Relaxed structures from a DFT study of an O vacancy near the interface of HfO2/SiO2 on Si(001) (model 2)

They can include metastable forms and reference structures, such as a clean host or a free molecule. Learned potentials proposed many of the starting structures, and made any amorphous part.

A periodic cell (H4Hf33O130Si122), relaxed in r2SCAN:
289
Lattice="10.8885 0 0 0 10.8885 0 -0.2638 -0.329 39.0348" pbc="T T T"
O 7.96 7.971 0.159
O 2.731 8.108 0.233
O 2.695 2.582 0.32
Si 9.026 9.163 0.538
Si 7.364 1.628 0.633
Si 1.65 6.921 0.554
Si 6.844 6.858 0.613
Si 1.613 1.428 0.728
Si 8.986 3.437 0.701
Si 3.789 3.721 0.724
Si 3.853 9.207 0.714
Si 10.783 8.026 1.719
Si 5.475 2.531 1.835
Si 10.791 2.532 1.929
Si 8.034 5.237 1.881
Si 2.645 5.323 1.994
Si 5.379 8.021 2.026
Si 2.696 10.735 2.038
Si 8.104 10.752 2.022
Si 9.47 6.636 3.177
Si 1.229 9.341 3.243
Si 4.113 1.213 3.301
Si 1.238 3.95 3.294
Si 6.707 3.92 3.303
Si 9.536 1.146 3.363
Si 4.034 6.627 3.36
Si 6.707 9.419 3.365
Si 8.112 2.55 4.637
Si 2.676 2.581 4.611
Si 10.783 5.309 4.644
Si 2.617 8.004 4.632
Si 8.122 7.998 4.606
Si 5.372 5.254 4.702
Si 5.365 10.746 4.739
Si 10.854 10.678 4.709
Si 1.339 1.195 5.998
Si 6.758 1.216 6.042
Si 3.999 3.914 6.049
Si 9.446 3.924 6.011
Si 1.277 6.645 6.01
Si 6.756 6.642 5.999
Si 9.457 9.336 6.037
Si 3.972 9.357 6.028
Si -0.05 2.552 7.344
Si 5.391 2.566 7.399
Si 2.634 5.292 7.385
Si 8.092 5.282 7.378
Si 5.364 7.987 7.358
Si 10.82 7.984 7.395
Si 2.647 10.726 7.4
Si 8.096 10.719 7.387
Si 4.03 1.189 8.735
Si 9.47 1.204 8.726
Si 1.283 3.916 8.734
Si 9.451 6.628 8.746
Si 6.724 9.34 8.729
Si 6.744 3.94 8.769
Si 4.003 6.646 8.756
Si 1.279 9.357 8.759
Si 2.672 2.563 10.07
Si 8.148 2.589 10.111
Si 5.364 5.29 10.125
Si 10.793 5.258 10.101
Si 2.649 8.013 10.137
Si 8.087 7.984 10.102
Si 5.373 10.701 10.084
Si 10.77 10.693 10.098
Si 1.277 1.188 11.361
Si 6.773 1.176 11.383
Si 4.024 3.9 11.474
Si 1.239 6.626 11.451
Si 6.74 6.641 11.493
Si 9.409 9.338 11.502
Si 4.03 9.38 11.502
Si 9.482 3.945 11.554
Si 0.028 2.52 12.807
Si 5.451 2.498 12.758
Si 2.612 5.273 12.783
Si 8.046 10.743 12.836
Si 2.596 10.775 12.763
Si 8.056 5.295 12.925
Si 10.749 7.946 12.858
Si 5.43 8.037 12.868
Si 9.499 1.184 14.119
Si 3.977 1.256 14.095
Si 4.012 6.627 14.093
Si 1.268 9.361 14.098
Si 6.732 3.812 14.243
Si 1.377 3.855 14.23
Si 6.675 9.485 14.323
Si 9.35 6.693 14.362
Si 4.964 4.9 15.323
Si 3.395 3.12 15.433
Si 10.542 4.93 15.382
Si 2.815 8.169 15.371
Si 10.658 10.539 15.445
Si 4.883 10.544 15.547
Si 8.38 2.656 15.55
Si 8.286 8.467 15.706
O 9.429 3.856 15.911
O 3.88 9.295 15.909
O 9.536 9.475 16.029
H 0.422 0.289 16.622
O 0.444 5.341 16.726
H 5.266 5.251 16.741
O 2.1 7.465 16.654
O 5.061 0.397 17
O 8.055 1.891 16.957
O 3.799 2.711 17.004
O 7.565 8.322 17.193
Si 1.192 6.478 17.534
Si 4.648 1.68 17.919
O 0.023 7.363 18.214
Si 7.606 1.456 18.457
O 7.57 10.706 18.525
O 6.082 2.064 18.616
O 2.128 5.627 18.554
Si 7.576 9.094 18.628
O 3.913 7.402 19.105
O 3.584 1.477 19.155
O 4.142 9.943 19.423
O 6.325 8.535 19.531
O 8.886 8.588 19.452
O 8.642 2.021 19.574
Si 10.348 7.893 19.618
Si 3.071 6.163 19.735
Si 4.75 8.531 19.9
Si 3.629 0.323 20.257
O 4.161 5.122 20.28
O 0.573 8.775 20.322
O 10.469 3.775 20.622
O 9.968 6.586 20.569
Si 9.64 2.372 20.84
O 6.764 5.784 20.767
O 2.024 6.559 20.938
O 2.225 -0.117 20.989
O 10.719 1.121 21.024
Si 5.413 5.085 21.305
O 4.592 0.689 21.487
O 4.241 8.362 21.453
O 5.593 3.543 21.713
Hf 8.245 6.709 21.676
Hf 1.959 8.497 21.746
O 6.995 10.491 21.801
Hf 0.229 5.236 21.86
Si 1.006 0.532 21.959
O 8.771 2.414 22.221
O 9.089 8.662 22.281
Si 5.668 0.224 22.559
O 6.797 7.941 22.626
Si 7.668 9.336 22.728
O 0.679 9.999 22.727
O 9.153 5.443 22.796
O 5.071 5.737 22.816
O 1.626 1.586 22.973
O 0.565 7.33 22.989
O -0.035 3.748 23.148
O 2.034 5.008 23.155
O 6.033 1.487 23.523
Hf 4.909 7.715 23.639
O 2.903 8.18 23.557
Hf 5.397 3.55 23.655
O 5.332 9.968 23.689
Hf 9.084 3.3 23.966
Hf 10.374 8.82 24.039
Hf 1.601 3.193 24.178
O 8.02 9.949 24.19
O 7.187 3.973 24.34
O 3.672 2.819 24.354
Hf 1.969 6.541 24.499
O 8.961 7.656 24.963
O 3.831 6.521 25.19
Hf 6.631 0.364 25.283
O 8.242 1.831 25.297
O -0.15 2.395 25.261
O 6.161 7.501 25.266
O 0.671 5.206 25.408
O -0.003 10.232 25.43
O 0.655 7.814 25.625
O 5.237 4.343 25.893
O 9.087 4.455 25.957
Hf 9.973 6.307 26.15
O 5.827 1.925 26.238
O 2.029 3.305 26.199
Hf 9.772 0.823 26.329
Hf 7.555 8.543 26.405
Hf 3.917 2.728 26.459
Hf 7.169 3.56 26.484
O 5.652 10.005 26.465
O 8.173 10.492 26.62
Hf 5.232 6.275 26.751
Hf 0.2 3.672 27.079
Hf 1.15 9.41 27.125
O 3.048 8.812 27.203
O 3.334 0.961 27.305
O 9.01 7.566 27.472
O 6.834 5.176 27.616
O 9.675 2.305 27.749
O 6.358 7.729 27.808
O 0.059 0.043 27.895
O 10.674 5.507 27.909
O 3.904 6.248 28.231
Hf 4.447 10.127 28.152
O 3.888 3.483 28.35
O 7.101 2.769 28.451
O 0.704 8.034 28.476
O 1.097 2.652 28.558
O 6.474 10.101 29.051
Hf 2.904 1.886 29.229
Hf 2.667 7.716 29.202
O 2.351 10.031 29.247
Hf 9.942 7.047 29.329
O 4.635 0.861 29.48
Hf 10.543 1.312 29.5
Hf 6.64 1.142 29.592
O 4.473 8.583 29.584
O 8.645 0.68 29.736
Hf 7.075 4.478 29.665
O 8.827 5.412 29.802
Hf 6.405 8.088 29.845
Hf 3.933 4.908 29.965
O 2.193 5.905 30.037
O 5.934 6.098 30.064
O 8.55 8.381 30.074
O 1.531 1.189 30.541
O 5.511 3.483 30.642
O 2.841 3.291 30.809
O 10.563 10.352 30.815
O 10.518 2.779 31.066
O -0.173 6.462 31.061
O 2.055 8.16 31.135
Hf 1.71 10.123 31.244
Hf 8.593 10.148 31.245
O 7.913 3.657 31.381
O 6.951 0.965 31.558
Hf 9.755 4.687 31.555
O 6.739 8.999 31.738
O 3.916 5.818 31.79
Hf 1.394 2.671 32.056
O 3.451 10.404 32.127
Hf 1.712 6.423 32.212
Hf 6.308 2.672 32.386
O 0.836 4.546 32.478
O 1.149 0.67 32.946
O 4.575 1.776 32.881
O 9.008 5.346 33.214
O 8.888 10.35 33.195
Si 4.216 0.266 33.324
Si 4.404 6.222 33.289
O 5.141 7.653 33.296
Si 6.182 8.861 33.28
O 0.564 7.524 33.461
O 5.517 5.116 33.75
O 5.492 10.248 33.769
O 2.942 6.329 33.919
O 7.44 8.504 34.246
O 6.775 3.007 34.288
O 1.497 2.604 34.392
Si 1.658 0.91 34.463
O 3.177 0.414 34.608
Si 8.626 9.578 34.597
Si 9.189 5.185 34.795
Si 6.362 4.4 34.974
Si 0.062 7.628 34.974
O 10.103 3.842 35.069
O 10.008 8.942 35.148
O 9.984 6.408 35.447
O 7.722 5.123 35.473
Si 0.73 3.568 35.55
O 0.747 0.381 35.672
O 1.585 4.879 35.789
O 8.006 10.474 35.809
O 1.314 7.548 36.032
O 5.368 4.403 36.239
Si 1.912 6.191 36.691
O 0.724 2.66 36.887
O 3.523 6.218 36.947
Si 0.252 1.118 37.038
O 9.548 1.11 37.199
Si 8.377 -0.002 37.315
Si 4.684 5.202 37.457
O 7.12 0.67 38.114
O 1.128 5.937 38.114
O 8.997 9.633 38.161
O 0.911 0.426 38.333
H 9.082 3.507 38.35
O 5.804 6.014 38.303
O 4.028 4.051 38.369
H 4.216 9.483 38.544

A periodic cell (H8Hf66O259Si244, charge +2), relaxed in HSE06:
577
Lattice="10.8885 10.8885 0 -10.8885 10.8885 0 -0.2638 -0.329 39.0348" pbc="T T T"
O 7.973 7.978 0.145
O -2.93 7.978 0.205
O 2.673 8.096 0.259
O -8.162 13.473 0.29
O 2.751 18.95 0.267
O 2.679 13.461 0.367
Si 9.022 9.181 0.532
Si 1.623 6.897 0.632
Si -1.85 9.153 0.581
Si -3.505 12.486 0.637
Si -4.019 17.74 0.595
Si 1.651 17.791 0.617
Si -1.9 3.451 0.746
Si -4.053 6.894 0.703
Si -7.033 9.182 0.748
Si 3.817 9.183 0.72
Si -9.253 12.338 0.731
Si 7.364 12.536 0.662
Si -1.895 14.305 0.727
Si -7.042 14.596 0.669
Si 1.595 12.31 0.762
Si 3.747 14.605 0.82
Si -0.113 18.926 1.735
Si -0.118 8.012 1.783
Si -5.393 13.399 1.832
Si -0.081 2.537 1.947
Si -2.861 5.243 1.924
Si 5.47 13.415 1.87
Si -2.844 16.122 1.884
Si 2.69 5.291 1.985
Si 5.378 8.006 2.003
Si -8.194 10.733 2.039
Si 8.1 10.755 2.028
Si -0.103 13.411 1.975
Si -5.519 8.037 2.106
Si -2.779 10.743 2.05
Si 2.683 10.717 2.054
Si 2.617 16.203 2.082
Si -1.426 6.624 3.221
Si -1.418 17.52 3.183
Si 1.264 3.945 3.299
Si 1.226 9.335 3.274
Si -6.768 12.092 3.298
Si 4.106 12.083 3.313
Si -4.176 14.802 3.298
Si 6.699 14.806 3.33
Si 1.225 20.238 3.252
Si 4.049 6.615 3.359
Si -4.177 9.43 3.41
Si 6.699 9.408 3.352
Si -1.357 12.024 3.394
Si 9.542 12.031 3.365
Si 1.213 14.826 3.351
Si 4.026 17.513 3.414
Si -2.77 7.992 4.642
Si 2.623 7.989 4.638
Si 8.113 13.431 4.644
Si -8.203 13.456 4.617
Si 2.673 13.452 4.634
Si -2.774 18.879 4.605
Si -0.09 5.296 4.655
Si -0.039 10.667 4.737
Si 5.363 10.729 4.741
Si -2.784 13.436 4.65
Si -5.511 16.131 4.705
Si 5.367 16.133 4.736
Si -0.126 16.198 4.674
Si 2.603 18.901 4.657
Si -0.04 21.562 4.721
Si -5.528 10.755 4.763
Si -1.436 3.913 6.014
Si -4.137 6.633 6.022
Si 1.282 6.636 6.019
Si 3.973 9.344 6.032
Si -6.921 9.359 6.041
Si -9.548 12.075 6.002
Si 1.336 12.071 6.017
Si 6.755 12.092 6.04
Si -1.457 14.809 6.029
Si -4.133 17.52 6.001
Si 1.266 17.532 6.024
Si -1.439 20.215 6.036
Si -1.433 9.327 6.061
Si -4.136 12.109 6.06
Si -6.886 14.794 6.051
Si 3.993 14.788 6.066
Si -0.05 2.541 7.349
Si -2.793 5.27 7.386
Si 2.635 5.279 7.389
Si -5.534 7.982 7.369
Si -0.065 7.972 7.408
Si 5.361 7.974 7.361
Si -8.248 10.721 7.413
Si -2.799 10.714 7.398
Si 2.646 10.709 7.41
Si 8.09 10.707 7.388
Si -0.057 13.434 7.353
Si 5.39 13.439 7.406
Si -5.502 13.453 7.415
Si -2.808 16.165 7.393
Si 2.625 16.172 7.393
Si -0.08 18.867 7.406
Si 1.281 3.906 8.735
Si -4.17 9.332 8.732
Si 6.72 9.328 8.727
Si -6.864 12.071 8.742
Si -1.423 12.084 8.73
Si 4.028 12.063 8.739
Si 9.466 12.08 8.721
Si 1.276 14.797 8.738
Si -1.438 6.615 8.751
Si 4 6.634 8.756
Si 1.279 9.345 8.767
Si -4.151 14.823 8.781
Si 6.744 14.813 8.768
Si -1.444 17.508 8.753
Si 3.995 17.524 8.757
Si 1.272 20.237 8.763
Si -0.097 5.245 10.102
Si -2.808 7.973 10.102
Si 2.646 7.999 10.141
Si -5.522 10.691 10.086
Si -0.123 10.683 10.099
Si 5.37 10.687 10.084
Si -8.222 13.443 10.075
Si 2.667 13.44 10.07
Si -2.744 13.468 10.116
Si 8.146 13.462 10.111
Si -0.102 16.136 10.105
Si -5.533 16.17 10.131
Si 5.359 16.164 10.12
Si -2.81 18.863 10.105
Si 2.639 18.888 10.139
Si -0.127 21.572 10.098
Si 1.234 6.614 11.446
Si -9.621 12.068 11.356
Si -4.122 12.053 11.376
Si 1.27 12.069 11.359
Si 6.768 12.05 11.375
Si 1.232 17.503 11.449
Si -4.157 6.627 11.482
Si -1.487 9.33 11.496
Si -6.867 9.366 11.497
Si 4.025 9.367 11.5
Si -6.871 14.779 11.476
Si 4.019 14.777 11.47
Si -4.158 17.52 11.488
Si -1.489 20.219 11.498
Si -1.41 3.93 11.55
Si -1.411 14.821 11.556
Si 5.448 13.372 12.75
Si 0.023 2.505 12.806
Si 2.603 5.262 12.78
Si -0.147 7.932 12.847
Si -2.854 10.732 12.83
Si 8.034 10.732 12.834
Si -8.306 10.761 12.752
Si 2.586 10.763 12.755
Si -5.441 13.373 12.752
Si 0.023 13.393 12.811
Si 2.604 16.147 12.778
Si -0.149 18.821 12.848
Si -2.841 5.283 12.911
Si -5.469 8.018 12.858
Si 5.425 8.024 12.864
Si -2.844 16.173 12.915
Si 4.007 6.612 14.081
Si 1.258 9.348 14.081
Si -6.919 12.126 14.073
Si -1.399 12.055 14.112
Si 3.973 12.129 14.079
Si 9.494 12.056 14.109
Si 4.004 17.496 14.084
Si 1.257 20.235 14.083
Si 1.376 3.838 14.223
Si -4.157 14.687 14.229
Si 1.379 14.726 14.227
Si 6.733 14.687 14.226
Si -1.548 6.678 14.341
Si -4.227 9.466 14.305
Si 6.665 9.47 14.315
Si -1.55 17.568 14.343
Si 2.811 8.159 15.349
Si -5.929 15.769 15.302
Si 4.963 15.766 15.305
Si -0.357 4.918 15.366
Si -8.084 8.155 15.354
Si -0.242 10.52 15.43
Si -7.498 13.988 15.405
Si 3.392 13.987 15.417
Si -0.359 15.806 15.365
Si -0.24 21.41 15.432
Si -2.507 2.645 15.536
Si -6.017 10.523 15.521
Si 4.875 10.529 15.531
Si -2.512 13.533 15.542
Si -2.611 8.45 15.685
Si 8.281 8.45 15.694
O -1.463 3.843 15.903
O -7.02 9.28 15.89
O 3.871 9.285 15.89
O -1.463 14.729 15.901
O -1.364 9.455 16.012
O -1.36 20.345 16.016
O 2.104 7.455 16.639
H -10.477 11.156 16.612
H 0.409 11.151 16.612
O 2.09 18.348 16.646
H 5.26 5.231 16.72
O 0.409 5.356 16.718
H 5.27 16.119 16.721
O 0.396 16.251 16.72
O 8.054 12.767 16.946
O -5.835 11.26 16.979
O 5.05 11.261 16.994
O -2.842 12.778 16.958
O -7.101 13.577 16.98
O 3.783 13.573 16.994
O -3.325 8.313 17.186
O 7.575 8.309 17.198
Si 1.176 6.486 17.504
Si 1.165 17.374 17.512
Si -6.257 12.543 17.884
Si 4.642 12.549 17.899
O 0.024 7.398 18.184
O 0.016 18.277 18.21
Si -3.3 12.33 18.442
Si 7.6 12.328 18.433
O 2.092 5.635 18.546
O -3.304 10.69 18.535
O 7.583 10.69 18.533
O 2.078 16.514 18.549
Si -3.335 9.08 18.612
Si 7.562 9.081 18.622
O -4.829 12.916 18.604
O 6.078 12.928 18.598
O -6.986 7.358 19.104
O 3.906 7.381 19.117
O -7.327 12.336 19.121
O 3.598 12.355 19.16
O -6.807 9.905 19.409
O 4.098 9.919 19.435
O -4.597 8.54 19.519
O -2.061 8.519 19.482
O 6.303 8.543 19.532
O -2.054 19.424 19.499
O -2.262 2.007 19.564
Si -0.555 7.888 19.585
O -2.284 12.905 19.581
Si -0.56 18.777 19.609
Si 3.043 6.151 19.72
Si 3.031 17.028 19.722
Si -6.172 8.509 19.881
Si 4.732 8.52 19.902
Si -7.291 11.193 20.223
O 4.112 5.104 20.294
O 0.529 8.774 20.326
Si 3.611 11.202 20.253
O 4.097 15.973 20.287
O 0.525 19.664 20.344
O -0.919 6.57 20.524
O -0.428 3.738 20.627
O -0.44 14.635 20.642
O -0.929 17.467 20.561
O -4.19 5.782 20.733
Si -1.261 2.337 20.818
Si -1.286 13.24 20.836
O -4.185 16.696 20.77
O 2 6.559 20.925
O 1.991 17.44 20.931
O -0.186 1.089 21.007
O -8.684 10.755 20.985
O 2.194 10.773 20.974
O -0.216 11.986 21.024
Si -5.521 15.975 21.306
Si 5.366 15.953 21.281
O -6.69 8.343 21.435
O 4.225 8.352 21.459
O 4.551 11.533 21.515
O -6.327 11.566 21.452
Hf -2.691 6.742 21.562
Hf -2.685 17.633 21.619
Hf 1.946 8.487 21.709
O -5.319 14.438 21.72
O 5.573 14.417 21.698
Hf 1.943 19.375 21.722
Hf 0.176 5.233 21.82
O -3.935 10.501 21.847
Hf 0.178 16.121 21.839
O 6.95 10.468 21.901
Si -9.901 11.405 21.945
Si 0.972 11.405 21.938
O -2.112 2.37 22.213
O -2.14 13.294 22.23
O -1.877 8.694 22.306
O -1.852 19.571 22.365
O -4.151 7.915 22.597
Si -5.291 11.104 22.557
Si 5.601 11.082 22.612
O -1.791 5.481 22.691
O 6.759 7.911 22.678
O -10.217 9.995 22.742
O 0.666 9.984 22.717
O -1.803 16.347 22.734
O -5.858 5.702 22.806
O 5.026 5.72 22.831
Si -3.319 9.317 22.765
Si 7.603 9.309 22.825
O 1.59 1.595 22.946
O 0.54 7.311 22.965
O 1.569 12.466 22.958
O 0.535 18.204 23.002
O -0.088 3.8 23.178
O 2.012 4.989 23.152
O -0.098 14.683 23.188
O 1.984 15.879 23.169
O -8.026 8.143 23.539
O 2.868 8.15 23.535
O -4.95 12.366 23.536
Hf -6.026 7.709 23.62
O 5.965 12.352 23.566
Hf -5.54 14.462 23.648
Hf 5.358 14.457 23.626
Hf 4.868 7.713 23.664
O -5.652 9.945 23.657
O 5.249 9.948 23.752
Hf -1.842 3.262 23.943
Hf -0.554 8.783 23.959
Hf -1.87 14.209 23.952
Hf -0.507 19.684 24.034
Hf 1.557 3.181 24.159
Hf 1.544 14.062 24.155
O -3.731 3.943 24.313
O -3.047 9.879 24.263
O 7.89 9.89 24.314
O 3.631 13.746 24.346
O -7.245 13.742 24.396
O -3.762 14.882 24.361
Hf 1.952 6.519 24.469
Hf 1.935 17.412 24.495
O -1.977 7.641 24.926
O -1.94 18.539 25.006
O -0.177 2.378 25.243
O 3.81 6.554 25.215
O 3.784 17.429 25.213
O -4.794 7.527 25.27
Hf -4.349 11.286 25.297
Hf 6.595 11.297 25.336
O -2.713 12.748 25.304
O 8.206 12.698 25.311
O -0.202 13.287 25.267
O 0.642 5.215 25.403
O 6.116 7.561 25.357
O -0.16 10.206 25.383
O 0.623 16.12 25.462
O -0.061 21.086 25.458
O 0.589 7.795 25.571
O 0.642 18.691 25.643
O -1.827 4.436 25.926
O 5.202 15.289 25.888
O -5.685 15.297 25.951
O -1.848 15.363 25.966
Hf -0.969 6.29 26.09
O 1.995 3.314 26.19
O 5.756 12.865 26.231
O 1.98 14.226 26.171
Hf -0.931 17.206 26.191
Hf -1.124 0.82 26.345
Hf -3.359 8.57 26.338
Hf -1.194 11.732 26.317
O -5.112 12.878 26.252
Hf -3.753 3.585 26.45
Hf 7.591 8.58 26.42
Hf 3.877 13.727 26.431
O -5.35 10.072 26.469
Hf -7.001 13.699 26.489
Hf -3.757 14.491 26.493
O 5.665 10.056 26.62
O -2.806 10.533 26.63
O 8.139 10.526 26.706
Hf -5.722 6.324 26.778
Hf 5.231 6.327 26.795
Hf 0.948 9.347 27.017
Hf 0.195 3.697 27.063
O 2.868 8.911 27.085
Hf 0.164 14.559 27.072
Hf 1.078 20.231 27.165
O -7.896 8.871 27.257
O 3.231 11.962 27.269
O -1.855 7.63 27.418
O -7.569 11.959 27.393
O -1.791 18.577 27.507
O -4.05 5.231 27.554
O -1.159 2.318 27.726
O -4.084 16.097 27.667
O -4.535 7.764 27.791
O 0.007 10.918 27.846
O -1.221 13.195 27.758
O 0.055 0.046 27.911
O -0.242 5.548 27.857
O 6.488 7.779 27.944
Hf 4.185 10.234 27.971
O -0.325 16.362 27.968
O 3.856 6.344 28.225
Hf -6.506 10.189 28.177
O 3.827 17.153 28.282
O 7.217 13.688 28.368
O -7.027 14.489 28.42
O 3.853 14.459 28.352
O 0.693 8.031 28.483
O -3.826 13.688 28.475
O 0.725 18.848 28.541
O 1.108 2.746 28.597
O 1.111 13.545 28.55
O -4.457 10.106 29.015
Hf 2.657 7.824 29.171
Hf 2.94 12.851 29.23
Hf -0.978 7.077 29.256
Hf -8.202 7.764 29.339
O -8.538 10.035 29.331
O 2.342 10.071 29.259
O 4.683 11.699 29.319
Hf -7.976 12.861 29.292
O 4.5 8.713 29.388
Hf -1.022 17.945 29.361
Hf -0.358 1.394 29.481
Hf -3.72 4.496 29.544
O -6.247 11.812 29.518
Hf -0.316 12.201 29.479
O -6.417 8.627 29.619
Hf -4.22 12.003 29.558
O -2.219 11.56 29.69
O 8.609 11.752 29.712
Hf -3.888 15.362 29.701
O -1.978 5.397 29.756
Hf -4.486 8.122 29.818
Hf 6.599 12.209 29.78
Hf 6.345 8.09 29.944
O -2.213 16.402 29.912
Hf 3.906 4.946 30.005
O -4.94 6.059 29.994
O -2.34 8.401 30.027
Hf 4.143 15.738 30.049
O 2.229 5.997 30.075
O 5.728 6.04 30.139
O 6.705 10.074 30.139
O 5.633 14.112 30.311
O -2.398 19.187 30.334
O 1.578 12.137 30.54
O -9.374 12.16 30.565
O 2.759 16.994 30.595
O -5.439 14.417 30.733
O -0.298 10.415 30.813
O 10.494 10.481 30.761
O 2.893 14.223 30.829
O 2.818 3.379 30.899
O -0.08 17.172 30.924
O -0.429 2.851 31.106
O -0.241 6.549 31.09
O 2.003 8.236 31.095
O -0.349 13.665 31.064
Hf 1.724 10.205 31.244
Hf 8.54 10.257 31.169
O 1.74 19.113 31.155
Hf -9.259 10.192 31.263
Hf -2.277 10.194 31.251
O -2.99 14.488 31.348
O -3.077 3.904 31.419
O -3.878 11.845 31.516
Hf -1.216 4.737 31.616
Hf -1.176 15.522 31.552
O -4.078 9.122 31.651
O 7.013 12.183 31.691
Hf 1.333 2.727 32.092
Hf 1.555 6.488 32.065
O 3.478 10.399 32.114
Hf 1.42 13.605 32.079
O 3.692 6.023 32.197
O 5.891 7.783 32.239
O -7.52 10.323 32.152
O 4.944 15.719 32.166
Hf 1.534 17.389 32.305
Hf -4.598 13.51 32.383
Hf 6.128 13.878 32.416
O 0.801 4.619 32.497
O 0.792 15.435 32.527
O -5.584 7.488 32.689
O -6.236 12.491 32.868
O 4.575 12.663 32.876
Si 4.975 6.53 33.013
O -9.759 11.631 32.972
O 1.199 11.609 32.952
Si -4.681 8.754 33.131
Si -6.169 6.06 33.233
O 8.66 10.128 33.15
O -2.005 10.342 33.205
O -1.841 16.233 33.227
O -1.878 5.379 33.33
Si -6.694 11.021 33.331
Si 4.225 11.162 33.307
O 3.146 17.122 33.436
O -5.033 16.156 33.501
O 0.893 7.458 33.637
O 0.515 18.462 33.599
O 5.468 10.178 33.729
Si 5.876 8.637 33.76
O -5.499 10.004 33.754
O -3.44 8.422 34.126
O 4.746 7.561 34.274
O -4.223 13.92 34.276
O 6.585 14.253 34.275
O 1.604 2.648 34.41
O 1.555 13.513 34.412
O -5.262 5.798 34.53
O 7.294 8.421 34.471
Si -9.2 11.834 34.482
Si 1.703 11.824 34.482
Si -2.276 9.502 34.568
Si 8.502 9.534 34.648
O -7.711 11.26 34.609
O 3.212 11.29 34.603
Si -1.666 16.051 34.812
Si -1.617 5.168 34.896
Si -4.501 15.373 34.888
O -0.85 8.881 35.035
O -0.746 14.72 35.049
O -0.662 3.844 35.051
Si 0.158 7.619 35.066
Si -0.002 18.538 35.11
O -0.991 19.821 35.214
Si -4.468 4.601 35.278
O -0.785 6.388 35.504
O -3.127 15.955 35.483
O -0.93 17.278 35.517
Si 0.837 3.604 35.58
Si 0.761 14.466 35.564
O -2.981 5.044 35.738
O -10.13 11.319 35.672
O 0.804 11.275 35.68
O 1.679 4.944 35.796
O -2.891 10.314 35.831
O 7.954 10.526 35.81
O 1.581 15.807 35.778
O -5.616 15.515 36.03
O 1.29 18.43 36.109
O 1.362 7.581 36.167
O 5.506 15.194 36.56
Si 1.911 6.202 36.835
Si 1.906 17.067 36.769
O 0.784 2.69 36.899
O 0.717 13.55 36.884
O 3.523 17.071 36.932
Si 0.26 1.156 37.048
Si 0.253 12.001 37.038
O 3.507 6.252 37.086
O -1.342 11.934 37.1
O -1.334 1.136 37.157
Si -2.498 10.817 37.318
Si 8.369 10.928 37.323
Si 4.715 5.225 37.432
Si 4.664 16.106 37.592
O -3.735 11.517 38.115
O 7.13 11.609 38.127
O 1.073 5.892 38.189
O -1.851 9.605 38.193
O 8.981 9.664 38.152
O 1.131 16.791 38.172
O 5.878 5.977 38.261
O -9.988 11.345 38.336
O -6.749 14.877 38.292
H -1.813 3.519 38.392
O -5.168 6.106 38.423
O 0.881 11.339 38.352
H -1.771 14.356 38.377
H 4.151 9.452 38.532
O 3.919 15.02 38.492
H -6.663 9.435 38.571
